{"compound": "Ru", "space_group": "P63/mmc, no. 194", "system": "freestanding 1.71-nm-thick (0001)-oriented thin film, 8 atomic layers, with 7.9 H atoms/nm² adsorbed in an ordered layer on the top face", "method": "RPBE on rescaled r2SCAN geometries", "remark": "this method missed its lab check on elements' work functions", "average work function of the top and bottom surfaces [eV]": 4.86}